crystal & symmetry & system & theory & remark & result \\
\hline
Ru₃NiCuAl₃ & Amm2, #38 & +1% (001) biaxial strain & r2SCAN & - & DOS within ~0.2 eV of EF 0.897 states/eV per atom \\
ZrCl3 & P63/mcm & +1.5% uniaxial strain along [1-100], other dimensions held & LDA & doubtful & DOS within ~0.2 eV of EF 0.376 states/eV per atom \\
Sn2HfRuO6 & P4/mmm & - & r2SCAN & - & DOS within ~0.2 eV of EF 0.225 states/eV per atom; spin polarization near EF -84.78 %; maximum site-projected spin moment 1.433 Bohr magnetons \\
delta-Ni₂Al₃ & - & - & PBE & - & DOS within ~0.2 eV of EF 0.269 states/eV per atom \\
Cd2STe & P4/mmm & - & PBE & - & DOS within ~0.2 eV of EF 0.226 states/eV per atom; ⟨vF⟩ 4.909 10⁵ m/s \\
RuCoNiSi₆ & I4mm, #107 & at a pressure of 4.5 GPa & r2SCAN & - & DOS within ~0.2 eV of EF 0.309 states/eV per atom \\
IrNi3Si2 & P-3m1 & - & PBE & - & DOS within ~0.2 eV of EF 0.410 states/eV per atom \\
cubic elpasolite Rb₂KVF₆ & - & uniaxially strained by -3.6% along [111], zero transverse strain & PBE & - & DOS within ~0.2 eV of EF 0.748 states/eV per atom; spin polarization near EF 100 %; maximum site-projected spin moment 1.828 Bohr magnetons; E_strain 4.206 meV per atom; stress along the uniaxial loading direction (positive for tension) -2.251 GPa \\
Ge3Sn & R3m & +1.5% uniaxial strain along [11-20] & PBE & - & DOS within ~0.2 eV of EF 0.079 states/eV per atom; E_strain 1.455 meV per atom; stress along the uniaxial loading direction (positive for tension) 1.212 GPa \\
EuTiO₃ & Pm-3m, #221 & +1.5% (001) biaxial strain & PBEsol & doubtful & DOS within ~0.2 eV of EF 0.769 states/eV per atom; spin polarization near EF 74.02 % \\
CoCuIn & P3m1, #156 & - & LDA & - & DOS within ~0.2 eV of EF 0.733 states/eV per atom \\
SrAl₂NbO₆ & R32, #155 & - & LDA & - & DOS within ~0.2 eV of EF 0.487 states/eV per atom \\
PtAl₇ & Pmmm, #47 & - & WC & - & DOS within ~0.2 eV of EF 0.332 states/eV per atom \\
Ta₃S₅Te & - & nanosheet & PBE & doubtful & DOS within ~0.2 eV of EF 0.327 states/eV per atom \\
α-Cr & - & at a pressure of 9 GPa & r2SCAN & - & DOS within ~0.2 eV of EF 0.595 states/eV per atom; ⟨vF⟩ 5.860 10⁵ m/s; direction-averaged Drude plasma frequency 7.505 eV; direction-averaged ρλ 5.792 10⁻¹⁶ Ω m² \\
InCuSn & I4/mmm, #139 & - & PBEsol+D3(BJ) & - & DOS within ~0.2 eV of EF 0.322 states/eV per atom \\
Fe₆CoPdNi₂ & P4mm, #99 & -3% uniaxial strain parallel to [100] & PBEsol & - & DOS within ~0.2 eV of EF 0.899 states/eV per atom; spin polarization near EF -50.65 %; maximum site-projected spin moment 2.706 Bohr magnetons; E_strain 3.349 meV per atom; stress along the uniaxial loading direction (positive for tension) 0.119 GPa \\
CuAuBr₂ & R-3m, #166 & - & SCAN & - & DOS within ~0.2 eV of EF 0.281 states/eV per atom; ⟨vF⟩ 2.620 10⁵ m/s \\
Nb2CSi & Pmmn & at 3 GPa & AM05 & - & DOS within ~0.2 eV of EF 0.612 states/eV per atom \\
ordered Pt₂Ge₀.₅Si₀.₅ & C2/m, #12 & at a pressure of 6 GPa & r2SCAN & - & DOS within ~0.2 eV of EF 0.230 states/eV per atom \\
Ti₂Nb₃N₅ & R-3m, #166 & - & r2SCAN & - & DOS within ~0.2 eV of EF 0.434 states/eV per atom \\
rock-salt LuS & - & - & PBE+D3 & - & DOS within ~0.2 eV of EF 0.408 states/eV per atom; ⟨vF⟩ 9.570 10⁵ m/s \\
PtSn4 & Ccce & -3.6% biaxial strain in the (001) plane, other dimensions held & LDA & - & DOS within ~0.2 eV of EF 0.276 states/eV per atom; E_strain 41.24 meV per atom; average in-plane stress (tensile positive) -8.505 GPa \\
PtVGeSi & Pm, #6 & - & r2SCAN & - & DOS within ~0.2 eV of EF 0.549 states/eV per atom \\